Simulation summary

H-terminated Si(111) with one H per top-layer Si atom, etch step H2O2(g) → H2O (near the surface, with no covalent bond to it) + O (on its neighbour Si and the site's own Si), with the surface's Si-Si (the named bond) parted (the first reaction of H2O2 near the Si-Si back bond of (*Si)2Si(OH)2; once the site has reacted with 1 H2O), 1.15 nm² cell by transition-state theory on RPBE//r²SCAN+rVV10 (remark: r2SCAN+rVV10 missed its lab check on barriers; another bond may react more easily) -> lg(r/s⁻¹) per free surface site at 25 °C, starting from the gas at a pressure of 1 Torr -11.4, lg(r/s⁻¹) per free surface site at 250 °C, starting from the gas at a pressure of 1 Torr -6.1, lg(r/s⁻¹) per free surface site at 600 °C, starting from the gas at a pressure of 1 Torr -3.1, log10 of the unimolecular rate constant in s⁻¹ at 25 °C, adsorbed state to transition state -2.9
OH-covered amorphous SiO₂ (4.1 nm⁻²), etch step (*O)3Si(OH) + HF(g) → (*O)3SiF + H2O(g) (HF replacing OH, with a neighbouring group of the surface as the proton's relay), at a site where one Si atom starts bonded to O at 1.60, O at 1.63, O at 1.64, O at 1.64 Å, 1.45 nm² cell by transition-state theory on rev-vdW-DF2//r²SCAN+rVV10 (remark: r2SCAN+rVV10 missed its lab check on barriers; one patch of a glass that a learned potential made; one site of one small amorphous model; the surface is metastable, as it has a lower form) -> lg(r/s⁻¹) per free surface site at 25 °C, starting from the gas at a pressure of 1 Torr -13.8, lg(r/s⁻¹) per free surface site at 250 °C, starting from the gas at a pressure of 1 Torr -7.3, lg(r/s⁻¹) per free surface site at 600 °C, starting from the gas at a pressure of 1 Torr -3.8, log10 of the unimolecular rate constant in s⁻¹ at 25 °C, adsorbed state to transition state -11.8, log10 of the unimolecular rate constant in s⁻¹ at 250 °C, adsorbed state to transition state -1.7, log10 of the unimolecular rate constant in s⁻¹ at 600 °C, adsorbed state to transition state 3.6